Calculated properties

With HSE06, we obtain for a regular Si-Si bond near the interface of SiO2 on relaxed Si0.75Ge0.25(001) (0.5 Å into the Si0.75Ge0.25 from interface 1, at a site bonded to 1 Ge + 1 O + 2 Si) (remark: one site in one model; shallow levels aren't counted) a stable charge across the gap of Si0.75Ge0.25 of 0.00 e.